compound  space group  system  functional  result
cubic CaMgAl4  F-43m  substitutional Cd on the Al site, 25% Cd  DFT (r2SCAN)  lattice constant a 7.954 Å; mean distance from the doped site to its 6 nearest neighbours 2.868 Å; change in volume per atom 5.001 %
CaCuO2  P4/mmm  La substituting for Ca, 1 in 8  DFT (r2SCAN)  lattice constant a 3.874 Å; lattice constant c 3.192 Å; mean distance from the doped site to its 8 nearest neighbours 2.520 Å; change in volume per atom 2.274 %
cubic perovskite CsCdCl3  -  substitutional Sb on the Cd site, 1 in 8  DFT (r2SCAN)  lattice constant a 5.307 Å; mean distance from the doped site to its 6 nearest neighbours 2.637 Å; change in volume per atom 2.828 %
rhombohedral Bi2Sb2S3  R-3m  substitutional Pb on the Sb site, 1 in 8  r2SCAN+D3(BJ)  lattice constant a 4.099 Å; change in volume per atom 0.381 %